DFT results

Au2Ge in Cmmm, (010) surface
functional: r2SCAN
vacuum work function: 4.8 eV